Simulation summary

CuAu-type InGaAs$_{2}$, $\mathrm{Sn_{In}}$-$\mathrm{V_{Ga}}$, In and Ga in alternate (001) planes (the real alloy is mostly random), charge -2, atom: As with 1 Ga at 2.47 Å, 1 Sn at 2.59 Å and 1 In at 2.62 Å, 2.3 Å from the defect | r2SCAN ΔSCF (remark: such values missed their lab check; one k-point can split like atoms by about 0.3 eV) | binding-energy shift of the As 3d photoemission peak from its position in the defect-free material -0.59 eV | initial-state term of ΔE$_{B}$(As 3d) (defective minus perfect crystal) -0.56 eV | final-state relaxation contribution to the As 3d BE shift from the perfect-lattice value -0.03 eV
zinc-blende GaAs, $\mathrm{Cu_{Ga}}$-$\mathrm{Se_{As}}$, charge -1, atom: As with 1 Cu at 2.35 Å and 3 Ga at 2.42 to 2.43 Å, 2.4 Å from the defect | PBEsol ΔSCF on r2SCAN geometries (remark: such values missed their lab check; one k-point can split like atoms by about 0.3 eV) | binding-energy shift of the As 3d photoemission peak from its position in the defect-free material -0.62 eV